Simulation summary

Calculations on the hop of a single V impurity into an adjacent Ta vacancy in elemental tantalum (Ta) (space group Im-3m, #229) (2.86 Å hop along (0.5, 0.5, 0.5) in fractional coordinates) with DFT-r2SCAN (remark: not checked against measurements; not relaxed in its magnetic state) yield a migration energy Em of 0.76 eV.
With DFT-PBEsol, we obtain for the hop of a single Rh impurity into an adjacent Mo vacancy in molybdenum (Mo) (space group Im-3m, #229) (2.73 Å hop along (0.5, 0.5, 0.5) in fractional coordinates) (remark: not checked against measurements) a migration energy Em of 0.87 eV.
Calculations on the jump of one matrix hafnium atom into an adjacent vacant hafnium site in HfAl (space group Cmcm, #63) (3.25 Å hop along (1, 0, 0) in fractional coordinates) with DFT-r2SCAN (remark: not checked against measurements) yield a migration energy Em of 2.62 eV.
Calculations on the jump of one matrix silicon atom into an adjacent vacant silicon site in osmium monosilicide (OsSi) (space group Pm-3m, #221) (2.94 Å hop along (1, 0, 0) in fractional coordinates) with RPBE (remark: not checked against measurements) yield a migration energy Em of 1.87 eV.